DFT results

Task: estimate the SCC-DFTB (tight binding) result for bcc Ag.
Answer: mean density of states in a window of roughly ±0.2 eV centred on E$_{F}$ 0.350 states/eV per atom, ⟨v$_{F}$⟩ 11.50 10⁵ m/s and energy relative to fcc 17.58 meV/atom

Q: What does PBE+D3(BJ) give for Hg$_{2}$Sb$_{2}$Te$_{5}$ (P$\bar{3}$m1) (remark: doubtful)?
A: The mean density of states in a window of roughly ±0.2 eV centred on E$_{F}$ is 0.221 states/eV per atom.

Q: What does optB88-vdW give for AuCuSn$_{2}$ (P$\bar{3}$m1) ([0001] axis strained uniaxially by -3%)?
A: The mean density of states in a window of roughly ±0.2 eV centred on E$_{F}$ is 0.341 states/eV per atom, the ⟨v$_{F}$⟩ is 11.18 10⁵ m/s and the uniaxial stress σ (positive in tension) is -3.698 GPa.

Experiment gives CoAl (Pm-3m) a Young's modulus of 300 GPa.
Task: estimate the PBEsol result for B2 CoAl (Pm-3m).
Answer: mean density of states in a window of roughly ±0.2 eV centred on E$_{F}$ 0.425 states/eV per atom, ⟨v$_{F}$⟩ 3.173 10⁵ m/s, Voigt–Reuss–Hill shear modulus 117.5 GPa, Hill-averaged Young's modulus 293.6 GPa, stiffness matrix element C11 300.9 GPa and stiffness matrix element C12 141.9 GPa